| compound | space group | case | functional | result |
|---|---|---|---|---|
| GaCuTeS | Cc, #9 | - | r2SCAN+rVV10 | ρ 5.45 g/cm3; ΔE vs. competing phases 38 meV/atom; crystal binding energy relative to isolated atoms 3.65 eV/atom |
| SrGa2Br6 | R3 | - | r2SCAN | volume 37.2 Å³/atom |
| RuEuPrH6 | F-43m, #216 | (331) facet | r2SCAN | γ_surf 0.74 J m-2 |
| Sn2Li4Si3O12 | R-3c, #167 | - | r2SCAN | ρ 3.72 g/cm3; ΔE vs. competing phases 92 meV/atom; crystal binding energy relative to isolated atoms 5.34 eV/atom |